Simulation summary

Task: estimate the MACE-MPA-0 (machine-learned potential) result for FeCoNi2 in Pmma (-1.6% biaxial strain in the (001) plane).
Answer: strain energy E_s 6.945 meV/atom and average in-plane normal stress (+ tensile, − compressive) -6.361 GPa

Q: What does WC give for ScAl₃O₆ in Cm (+3.6% biaxial strain in the (100) plane)?
A: The strain energy E_s is 22.48 meV/atom and the average in-plane normal stress (+ tensile, − compressive) is 9.473 GPa.

Q: What does DFT-r2SCAN give for BaSrHfZrO6 in F-43m (-1% biaxial strain in the (001) plane)?
A: The strain energy E_s is 3.762 meV/atom and the average in-plane normal stress (+ tensile, − compressive) is -4.118 GPa.

Task: estimate the PET-OMat-S (machine-learned potential) result for MgZnSe₂ in R3̄m (-1% uniaxial strain along [0001]).
Answer: strain energy E_s 0.582 meV/atom and longitudinal stress in uniaxial tension (+) or compression (−) -0.931 GPa

Task: estimate the EAM (force field) result for Ni3Au in Imm2 (+1.5% biaxial strain in the (010) plane).
Answer: strain energy E_s 4.173 meV/atom and average in-plane normal stress (+ tensile, − compressive) 3.366 GPa

Task: estimate the PET-OMat-S+D3(BJ) (machine-learned potential) result for Al₂PAs in Pm (+0.8% uniaxial strain along [010]).
Answer: strain energy E_s 0.494 meV/atom and longitudinal stress in uniaxial tension (+) or compression (−) 0.908 GPa

Task: estimate the PET-OMAD-S (machine-learned potential) result for TiGeSi₂N₄O₂ in P1 (+1% uniaxial strain along [010]).
Answer: strain energy E_s 0.658 meV/atom and longitudinal stress in uniaxial tension (+) or compression (−) 1.492 GPa

Q: What does DFT-PBEsol give for enargite Cu₃AsS₄ (+0.75% biaxial strain in the (001) plane)?
A: The strain energy E_s is 0.931 meV/atom and the average in-plane normal stress (+ tensile, − compressive) is 1.249 GPa.

Task: estimate the DFT-PBE result for MgCd₃Zn₄O₈ in P3m1 (+2.25% biaxial strain in the (0001) plane, other dimensions held) (remark: doubtful).
Answer: strain energy E_s 9.066 meV/atom

Task: estimate the PET-OMat-S (machine-learned potential) result for CaF₂ in Fm3̄m (-3% biaxial strain in the (001) plane, other dimensions held).
Answer: strain energy E_s 16.35 meV/atom and average in-plane normal stress (+ tensile, − compressive) -6.655 GPa

Task: estimate the DFT (LDA) result for TiGeC₂ in P6₃mc (+1.6% biaxial strain in the (0001) plane, other dimensions held).
Answer: strain energy E_s 7.883 meV/atom and average in-plane normal stress (+ tensile, − compressive) 6.617 GPa

Q: What does PET-OMAD-S (machine-learned potential) give for GeSi₃C₃Sn in P3m1 (+3% biaxial strain in the (0001) plane, other dimensions held)?
A: The strain energy E_s is 22.68 meV/atom and the average in-plane normal stress (+ tensile, − compressive) is 8.225 GPa.

Q: What does PET-MAD-S 1.6 (machine-learned potential) give for a sheet of Ga6Te3Se2S (+6% uniaxial strain along a shortest lattice vector)?
A: The strain energy E_s is 21.43 meV/atom and the uniaxial membrane stress (negative in compression) is 3.329 N/m.

Q: What does SevenNet-l3i5 (machine-learned potential) give for hexagonal close-packed Zn (+0.75% biaxial strain in the (11-20) plane)?
A: The strain energy E_s is 0.418 meV/atom and the average in-plane normal stress (+ tensile, − compressive) is 0.577 GPa.

Q: What does rev-vdW-DF2 give for InGaSe₂ in P6₃mc (-1.5% biaxial strain in the (0001) plane)?
A: The strain energy E_s is 3.694 meV/atom and the average in-plane normal stress (+ tensile, − compressive) is -1.407 GPa.

Task: estimate the PET-MAD-S 1.6 (machine-learned potential) result for TaSi₃C₄ in P3m1 (-1.5% uniaxial strain along [11-20]).
Answer: strain energy E_s 3.156 meV/atom and longitudinal stress in uniaxial tension (+) or compression (−) -6.045 GPa

Task: estimate the DFT-PBEsol result for AgLiCl2 in R-3m (+0.5% uniaxial strain along [0001]).
Answer: strain energy E_s 0.020 meV/atom and longitudinal stress in uniaxial tension (+) or compression (−) 0.161 GPa

Task: estimate the PET-OMat-S+D3(BJ) (machine-learned potential) result for BiSb₃Te₆ in R3m (-0.75% biaxial strain in the (0001) plane).
Answer: strain energy E_s 0.461 meV/atom and average in-plane normal stress (+ tensile, − compressive) -0.313 GPa

Task: estimate the PET-OMAD-S+D3(BJ) (machine-learned potential) result for Li₄NaF₅ in I4/mmm (+1.12% shear strain between [001] and [100]).
Answer: strain energy E_s 0.144 meV/atom and shear stress component 0.452 GPa

Q: What does PET-OMAD-S (machine-learned potential) give for AgCuBr₂ in R3m (+1.5% uniaxial strain along [0001])?
A: The strain energy E_s is 0.680 meV/atom and the longitudinal stress in uniaxial tension (+) or compression (−) is 0.606 GPa.

Q: What does SevenNet-l3i5 (machine-learned potential) give for InAlSb₂ in Pmn2₁ (-1.5% biaxial strain in the (100) plane)?
A: The strain energy E_s is 2.999 meV/atom and the average in-plane normal stress (+ tensile, − compressive) is -0.963 GPa.

Q: What does SevenNet-0 (machine-learned potential) give for Pt₂NiCu₉ in P4/mmm (-3% biaxial strain in the (110) plane, other dimensions held)?
A: The strain energy E_s is 28.72 meV/atom and the average in-plane normal stress (+ tensile, − compressive) is -13.52 GPa.

Task: estimate the DFT-PBE result for orthorhombic ZnGeN₂ in Pna2₁ (-1.5% biaxial strain in the (100) plane, other dimensions held).
Answer: strain energy E_s 7.566 meV/atom and average in-plane normal stress (+ tensile, − compressive) -6.487 GPa

Task: estimate the PET-OMAD-S (machine-learned potential) result for CuGaSeTe in Cc (+2% biaxial strain in the (100) plane, other dimensions held).
Answer: strain energy E_s 8.149 meV/atom and average in-plane normal stress (+ tensile, − compressive) 2.582 GPa

Q: What does PET-MAD-S 1.6 (machine-learned potential) give for LaPd2As2 in I4/mmm (+4.5% biaxial strain in the (001) plane)?
A: The strain energy E_s is 31.51 meV/atom and the average in-plane normal stress (+ tensile, − compressive) is 5.199 GPa.

Q: What does PET-OMAD-S (machine-learned potential) give for Na5Cl3I2 in C2/m (+1% biaxial strain in the (001) plane)?
A: The strain energy E_s is 0.627 meV/atom and the average in-plane normal stress (+ tensile, − compressive) is 0.377 GPa.

Task: estimate the EAM (force field) result for W₅Mo₂ in Fmmm (+0.75% biaxial strain in the (100) plane).
Answer: strain energy E_s 3.025 meV/atom and average in-plane normal stress (+ tensile, − compressive) 4.060 GPa

Q: What does DFT-PBEsol give for GaBO2S in Ima2 (+3.6% shear strain between [010] and [001])?
A: The strain energy E_s is 0.834 meV/atom and the shear stress component is 0.486 GPa.

Q: What does SevenNet-l3i5 (machine-learned potential) give for γ-MgH₂ in Pbcn (+2% biaxial strain in the (001) plane)?
A: The strain energy E_s is 2.083 meV/atom and the average in-plane normal stress (+ tensile, − compressive) is 1.621 GPa.

Task: estimate the PET-OMAD-S+D3(BJ) (machine-learned potential) result for Cd₂Hg₂STe₃ in Pm (-1.2% biaxial strain in the (100) plane).
Answer: strain energy E_s 0.951 meV/atom and average in-plane normal stress (+ tensile, − compressive) -0.421 GPa

Task: estimate the PET-MAD-S 1.6 (machine-learned potential) result for VW₂N₃ in Amm2 (+6.75% shear strain between [010] and [100]).
Answer: strain energy E_s 19.42 meV/atom and shear stress component 9.657 GPa

Q: What does MACE-MPA-0 (machine-learned potential) give for beta-GaN (-0.75% biaxial strain in the (001) plane)?
A: The strain energy E_s is 0.887 meV/atom and the average in-plane normal stress (+ tensile, − compressive) is -1.627 GPa.